At the hybrid DFT (HSE06) level, tetragonal Al3NP2 (P-4m2) (ε_[001] = +3%, uniaxial) shows a calculated energy band gap of 0.95 eV.
At the hybrid DFT (HSE06) level, orthorhombic magnesium vanadium oxide (Mg3V2O8) (Cmce) shows a calculated energy band gap of 4.96 eV. Experiment gives it an optical gap of 3.85 eV (fundamental absorption boundary, optical absorption).
At the rSCAN level, orthorhombic intermetallic Ru2PtAl3 (Cmmm) shows a calculated energy band gap of 0.00 eV.
At the DFT (PBEsol) level, hexagonal intermetallic HfLiZn (P-6m2) shows a calculated energy band gap of 0.00 eV.
According to hybrid DFT (HSE06), tetragonal zinc beryllium selenide (ZnBeSe2) (I-42d) (sheared by +3% between the [110] and [001] axes) has a calculated energy band gap of 3.51 eV.
At the DFT (r2SCAN) level, orthorhombic intermetallic RbCsAuBi (Ama2) shows a calculated energy band gap of 1.15 eV.
At the WC level, rhombohedral rubidium lithium yttrium chloride (RbLi2YCl6) (R-3) (sheared by +1.8% between the [0001] and [1-100] axes) shows a calculated energy band gap of 5.19 eV.
According to DFT (PBEsol), HfTa4 (C2/m) has a calculated energy band gap of 0.00 eV.
At the hybrid DFT (HSE06) level, tetragonal In6ZnGeN8 (P-42m) shows a calculated energy band gap of 0.71 eV.
According to DFT (r2SCAN), orthorhombic Bi4Se3O4 (Amm2) has a calculated energy band gap of 0.91 eV.
At the HISS level, tetragonal Zr4Ti4Si3Ge (I4mm) shows a calculated energy band gap of 0.00 eV.
According to hybrid DFT (HSE06), α-WC (sheared by +6.75% between the [0001] and [11-20] axes) has a calculated energy band gap of 0.00 eV. In experiments on unstrained WC (P-6m2), the band gap is 0 eV (a metal, no gap).
According to r2SCAN0+SOC, hexagonal Ca3BSbO3 (P6_3/mmc) has a calculated energy band gap of 3.61 eV.
According to hybrid DFT (HSE06), rhombohedral magnesium mercury zinc telluride (Mg2Hg2Zn3Te7) (R3m) has a calculated energy band gap of 1.25 eV.
At the TM level, rhombohedral rubidium yttrium indium bromide (RbYIn2Br6) (R3) shows a calculated energy band gap of 2.92 eV.
At the r2SCAN+D4 level, tetragonal K2HgSiS4 (I-42m) shows a calculated energy band gap of 1.30 eV.